Calculated properties

Compound  Case  Functional  Remark  Bader charge of the reacting Si atom at the transition state [e]  Bader charge of the reacting Mo atom at the transition state [e]
(0001) facet of wurtzite-type ZnO bearing 5.6 bridging hydroxyl (OH) groups per square nanometer  reaction O-[C3H9Si]* + MoO2Cl2 → O-MoOCl2(O[C3H9Si])* at a full inhibitor layer of (dimethylamino)trimethylsilane (bound by SiMe3(NMe2) + H* → SiC3H9* + C2H7N; 2.8 per nm²), surface cell area 1.44 nm²  r²SCAN+rVV10  other bonds change too; the polar slab has an unscreened field  2.99  2.58
a-MoO₃ surface (4.1 OH nm⁻²) representing the native oxide of molybdenum  reaction O-[C4H12NSi]* + MoO2Cl2 → O-MoOCl2(O[C4H12NSi])* at a full inhibitor layer of bis(dimethylamino)dimethylsilane (bound by SiMe2(NMe2)2 + H* → SiC4H12N* + C2H7N; 2.0 per nm²), surface cell area 1.46 nm²  r²SCAN+rVV10  one patch of a glass that a learned potential made  3.08  2.53